## Cu₇Mn [Fm3̄m]
r2SCAN meta-GGA results
elongation of the equilibrium crystal shape: 1
particle flatness (Wulff model): 1
area fraction of the dominant facet family in the Wulff shape: 57 %
weighted surface energy of the Wulff shape: 1.57 J m-2
formation energy ΔEf for a 5 nm crystallite: 0.164 eV atom⁻¹
sphericity Ψ of the equilibrium particle shape: 0.94

## Sc4AsS4 [I4/m]
r²SCAN+rVV10 results
elongation of the equilibrium crystal shape: 1
particle flatness (Wulff model): 1.29
area fraction of the dominant facet family in the Wulff shape: 56 %
weighted surface energy of the Wulff shape: 0.79 J m-2
formation energy ΔEf for a 5 nm crystallite: -1.889 eV atom⁻¹
sphericity Ψ of the equilibrium particle shape: 0.84

## C₂TeZr₃ [P3̄m1]
r2SCAN meta-GGA results
elongation of the equilibrium crystal shape: 1
particle flatness (Wulff model): 1.96
area fraction of the dominant facet family in the Wulff shape: 60 %
weighted surface energy of the Wulff shape: 0.95 J m-2
formation energy ΔEf for a 5 nm crystallite: -0.829 eV atom⁻¹
sphericity Ψ of the equilibrium particle shape: 0.79

## Ba3Ag4 [C2/m]
r²SCAN+rVV10 results
elongation of the equilibrium crystal shape: 1.08
particle flatness (Wulff model): 1.1
area fraction of the dominant facet family in the Wulff shape: 22 %
weighted surface energy of the Wulff shape: 0.60 J m-2
formation energy ΔEf for a 5 nm crystallite: -0.083 eV atom⁻¹

## B₂Co₉Ge₄ [I4̄2m]
r2SCAN meta-GGA results
elongation of the equilibrium crystal shape: 1.05
particle flatness (Wulff model): 1
area fraction of the dominant facet family in the Wulff shape: 33 %
weighted surface energy of the Wulff shape: 1.76 J m-2
formation energy ΔEf for a 5 nm crystallite: 0.043 eV atom⁻¹
sphericity Ψ of the equilibrium particle shape: 0.94

## As₁₀S₃₀Sc₃₁ [P1]
r²SCAN+rVV10 results
elongation of the equilibrium crystal shape: 1.03
particle flatness (Wulff model): 1.04
area fraction of the dominant facet family in the Wulff shape: 34 %
weighted surface energy of the Wulff shape: 0.77 J m-2
formation energy ΔEf for a 5 nm crystallite: -1.877 eV atom⁻¹
sphericity Ψ of the equilibrium particle shape: 0.83

## Zr6CN5 [C2/m]
r2SCAN meta-GGA results
elongation of the equilibrium crystal shape: 1
particle flatness (Wulff model): 1
weighted surface energy of the Wulff shape: 1.63 J m-2
formation energy ΔEf for a 5 nm crystallite: -1.627 eV atom⁻¹
sphericity Ψ of the equilibrium particle shape: 0.81

## CaCu₆O₈ [Fm3̄m]
r2SCAN meta-GGA results
elongation of the equilibrium crystal shape: 1
particle flatness (Wulff model): 1
weighted surface energy of the Wulff shape: 0.67 J m-2
formation energy ΔEf for a 5 nm crystallite: -0.958 eV atom⁻¹

## C₂GaHf₃ [R3̄m]
r2SCAN meta-GGA results
elongation of the equilibrium crystal shape: 1.12
particle flatness (Wulff model): 1
area fraction of the dominant facet family in the Wulff shape: 46 %
weighted surface energy of the Wulff shape: 2.15 J m-2
formation energy ΔEf for a 5 nm crystallite: -0.673 eV atom⁻¹
sphericity Ψ of the equilibrium particle shape: 0.90

## Ta3CdP2S2 [P-3m1]
r2SCAN meta-GGA results
elongation of the equilibrium crystal shape: 1
particle flatness (Wulff model): 26.21
area fraction of the dominant facet family in the Wulff shape: 93 %
sphericity Ψ of the equilibrium particle shape: 0.25

## Ir₃La₁₀Os₇Si₁₀ [P2₁]
r2SCAN meta-GGA results
elongation of the equilibrium crystal shape: 1.03
particle flatness (Wulff model): 1.01
weighted surface energy of the Wulff shape: 1.30 J m-2
formation energy ΔEf for a 5 nm crystallite: -0.523 eV atom⁻¹
sphericity Ψ of the equilibrium particle shape: 0.94

## ClCu₂HLa₄PdSi₃ [R3m]
r2SCAN meta-GGA results
elongation of the equilibrium crystal shape: 1
particle flatness (Wulff model): 2.53
area fraction of the dominant facet family in the Wulff shape: 51 %
weighted surface energy of the Wulff shape: 0.77 J m-2
formation energy ΔEf for a 5 nm crystallite: -0.858 eV atom⁻¹
sphericity Ψ of the equilibrium particle shape: 0.80